GGA-PBEsol gives V<sub>2</sub>WTaS<sub>8</sub> [P3m1] a density of states within about 0.4 eV of the Fermi level of 0.419 states/eV per atom, a spin polarisation near the Fermi level of -13.43 % and a largest spin moment on one atom of 0.901 μB.
r²SCAN gives C4N5Te3 [P-1] a density of states within about 0.4 eV of the Fermi level of 0.191 states/eV per atom.
HISS gives HfTiCo2B6 [C2/m] a density of states within about 0.4 eV of the Fermi level of 0.124 states/eV per atom.
vdW-DF-cx predicts that GaIn<sub>2</sub>As<sub>3</sub> [C2/m] (+1% biaxial strain in the (001) plane) has a density of states within about 0.4 eV of the Fermi level of 0.318 states/eV per atom.